Computed values

According to RPBE on r2SCAN geometries, one impact of a neutral 50 eV Ar atom on F- and NH-containing amorphous Si$_{3}$N$_{4}$ after atomic rearrangement (incident at 30° from the normal, on a line that passes 0.63 Å from N 1.0 Å below the top and 1.27 Å from H 0.8 Å below the top, slab at 0 K, at the moment of the greatest force on the projectile) (remark: not checked against measurements; one trajectory, not a mean; a learned potential made the glass) has a potential energy (relative to the slab at rest and the projectile far away) of 14.24 eV.

According to RPBE on r2SCAN geometries, one impact of a neutral 25 eV Cl atom on (2×1)-reconstructed silicon (100) surface with one chlorine atom bonded to each dimer atom (incident along the normal, on a line that passes 1.91 Å from Si 1.2 Å below the top and 0.14 Å from Si 2.5 Å below the top, slab at 0 K, at the moment of the greatest force on the projectile) (remark: not checked against measurements; one trajectory, not a mean) has a potential energy (relative to the slab at rest and the projectile far away) of 11.73 eV.

According to RPBE on r2SCAN geometries, one impact of a neutral 25 eV Kr atom on rearranged form of amorphous SiO2 with F (incident along the normal, on a line that passes 0.56 Å from F 1.4 Å below the top and 0.92 Å from Si 2.3 Å below the top, slab at 0 K, at the moment of the greatest force on the projectile) (remark: not checked against measurements; one trajectory, not a mean; a learned potential made the glass) has a potential energy (relative to the slab at rest and the projectile far away) of 6.17 eV.

At the DFT (r2SCAN) level, one impact of a neutral 25 eV O atom on clean monoclinic HfO$_{2}$(-111) surface (incident along the normal, aimed at a point 0.1 Å from the highest Hf atom, on a line that passes 1.69 Å from O at the top and 0.10 Å from Hf 0.9 Å below the top, slab at 0 K, at the moment of the greatest force on the projectile) (remark: not checked against measurements; one trajectory, not a mean) shows a potential energy (relative to the slab at rest and the projectile far away) of 22.47 eV.

At the DFT (r2SCAN) level, one impact of a neutral 25 eV Kr atom on Mo(110) surface with θ_O = 0.5 ML in threefold hollow sites and (2×1) order (incident along the normal, on a line that passes 0.97 Å from Mo 0.1 Å below the top and 1.70 Å from Mo at the top, slab at 0 K, at the moment of the greatest force on the projectile) (remark: not checked against measurements; one trajectory, not a mean) shows a potential energy (relative to the slab at rest and the projectile far away) of 12.43 eV.